Simulation summary

With r2SCAN, we obtain for aluminum interfacial diffusion at the coincidence-lattice interface of Cu(111) against Ti(0001) (coincidence lattice with 4:3 surface cells, θ = 30°, ε(Ti) = -0.6%, -0.6%) (remark: this method missed its lab check; an idealized interface; may depend on the cell's width) an excess energy of interstitial or interstitialcy Al over the most favorable Al state there of 1.98 eV.